Calculated properties

We ran HSE12 on tetragonal indium gallium nitride (In4GaN5) (I-4) and found that its volume is 14.4 Å3/atom.
We ran DFT-r2SCAN on FeB-type TiSi (Pnma) (+2.25% shear strain between [001] and [010]) and found that its computed VBM–CBM gap is 0.00 eV. Measurements on unstrained TiSi (Pnma) find a band gap of 0 eV (metallic, no gap).
When monoclinic AgGaS2Se2Zn2 (Cm) is calculated with DFT-PBEsol, the average electron effective mass is 0.13 m_e.
We ran DFT-r2SCAN on Ca5MgTe5S (Cm) (+1.5% biaxial strain in the (100) plane) and found that its computed VBM–CBM gap is 1.99 eV.
We ran DFT-r2SCAN on tetragonal intermetallic WRu2Zn (P4/mmm) and found that its elastic stiffness constant C13 is 183.7 GPa, its elastic stiffness constant C33 is 340.6 GPa, its elastic stiffness constant C44 is 116.4 GPa, its Poisson's ratio (Voigt–Reuss–Hill average) is 0.327, its isotropic aggregate VP is 5.335 km/s and its transverse elastic wave velocity in the polycrystal is 2.702 km/s.
We ran DFT-PBEsol on hexagonal yttrium ruthenium zinc germanide (Y3RuZn3Ge2) (P-62m) and found that its elastic stiffness constant C33 is 149.4 GPa, its elastic stiffness constant C44 is 74.30 GPa, its Poisson's ratio (Voigt–Reuss–Hill average) is 0.269, its isotropic aggregate VP is 4.838 km/s, its transverse elastic wave velocity in the polycrystal is 2.721 km/s and its Debye temperature ΘD from the average sound velocity is 338.8 K.
When InPbSb (P63mc) (-1.5% biaxial strain in the (0001) plane) is calculated with DFT-r2SCAN, the cell length a is 4.335 Å, the c is 11.53 Å, the density is 7.855 g/cc, the average nearest-neighbor distance is 3.049 Å, the shortest Sb nearest-neighbour distance is 3.009 Å and the distance from antimony to the furthest atom in its first coordination sphere is 3.130 Å.
We ran DFT-PBEsol on YAuCu4 (F-43m) (remark: doubtful) and found that its density of states within about 0.2 eV of the Fermi energy is 0.557 states/eV per atom.